Simulation summary

Formula & Space group & System & Functional & Remark & Result & experiment \\
\hline
GeBi$_{2}$Te$_{4}$ & - & Cd$_\text{Bi}$ center in a sheet, biaxial ε$_{∥}$ = +1%, doping level 1 in 8 & DFT-PBE & doubtful & net spin moment of the cell 0.956 μB & - \\
Mg$_{3}$Cd & - & (0001) surface slab, ~10 Å thick & DFT-PBE & - & density of states within about 0.2 eV of the Fermi level 0.469 states/eV per atom & - \\
rhombohedral In$_{3}$Ga$_{2}$As$_{3}$Sb$_{2}$(11$\bar{2}$0) surface & R3m & film 6.5 angstroms in thickness & DFT-r2SCAN & - & surface energy 0.53 J/m2 & - \\
orthorhombic CoNiB$_{2}$ & Amm2 & - & DFT-PBEsol & - & energy of formation -0.37 eV/atom & - \\
orthorhombic Ru$_{3}$RhCo$_{2}$Al$_{6}$ & Cmmm & - & PET-OMat-S (machine-learned potential) & - & volume 12.9 Å³/atom & - \\
α-PtO$_{2}$ & P$\bar{3}$m1 & - & WC & - & mean electron mass 0.88 m_e & - \\
tetragonal Ga$_{5}$P$_{4}$Sb & I$\bar{4}$m2 & - & SevenNet-0 (machine-learned potential) & - & volume 22.2 Å³/atom & - \\
monoclinic ZnH$_{2}$SeO$_{5}$ & C2/c & - & HSE06@PBE & - & calculated band gap 4.70 eV & - \\
In2AlP2As & Cm & (010) surface, 8.2 Å film & PBE+D3 & - & ionization energy 5.19 eV & - \\
hexagonal TaW$_{2}$MoS$_{8}$ & P$\bar{6}$m2 & - & TPSS & - & density of states within about 0.4 eV of the Fermi level 0.172 states/eV per atom & - \\
zinc-blende InSb & F-43m & (110) surface, 9.4 Å film & DFT-PBE & - & electron affinity 3.87 eV & electron affinity = 4.59 eV (single crystal, (110) face, photoelectric threshold minus gap) \\
cubic Al$_{4}$As$_{3}$P & P$\bar{4}$3m & - & WC & doubtful: it includes the strain energy of another functional's geometry & energy of mixing from AlP and AlAs in the F-43m structure 4.742 meV/atom & - \\
rhombohedral YCl & R$\bar{3}$m & nanosheet, thickness 1 layer & PET-MAD-S 1.6 (machine-learned potential) & doubtful: it includes the strain energy of another functional's geometry & energy of formation -1.71 eV/atom & - \\
monoclinic TiNbMo$_{2}$ & C2/m & - & DFT-r2SCAN & - & density of states within about 0.4 eV of the Fermi level 0.993 states/eV per atom & - \\
orthorhombic WVO$_{4}$(010) surface & Cmmm & film 6.7 angstroms in thickness & DFT-PBE & - & work function 5.64 eV & - \\
rhombohedral GaAlNAs(11$\bar{2}$0) surface & R3m & film 5.3 angstroms in thickness & DFT-PBEsol & - & electron affinity 4.30 eV & - \\
rhombohedral PbCdSTe & R3m & - & DFT-PBEsol & doubtful: it includes the strain energy of another functional's geometry & energy of formation -0.38 eV/atom & - \\
WMo3SSe7 & P3m1 & neutral Cu interstitial, 36-atom cell & DFT (LDA) & doubtful & net spin moment of the cell 0.000 μB; largest spin moment on one atom 0.000 μB & - \\
HfTi2N3 & Immm & (001) surface, 13.7 Å film & DFT-PBE & doubtful: it includes the strain energy of another functional's geometry & surface energy 2.65 J/m2 & - \\
rhombohedral InGaSSe & R3m & nanosheet, thickness 1 layer & PET-MAD-S 1.6+D3(BJ) (machine-learned potential) & - & energy of formation -0.63 eV/atom & - \\
orthorhombic BaSrPt$_{2}$Sb$_{6}$(110) surface & Amm2 & film 8.0 angstroms in thickness & MACE-MPA-0 (machine-learned potential) & - & surface energy 0.29 J/m2 & - \\
Pt & Fm-3m & (111) surface, 11.4 Å film & DFT-PBE & - & calculated band gap 0.00 eV & bulk Pt (Fm-3m): band gap = 0 eV (a metal, no gap) \\
cubic Li$_{2}$AuCd & Fm$\bar{3}$m & neutral Au$_\text{Li}$ center, supercell of 32 atoms & DFT-PBEsol & - & density of states within about 0.4 eV of the Fermi level 0.276 states/eV per atom & - \\
NbW3Se3S5 & Pm & - & DFT-r2SCAN & - & density of states within about 0.4 eV of the Fermi level 0.357 states/eV per atom & - \\